r²SCAN run on TlCu2NbS4 (Ama2) (remark: doubtful) finished: electron effective mass m* = 0.98 m_e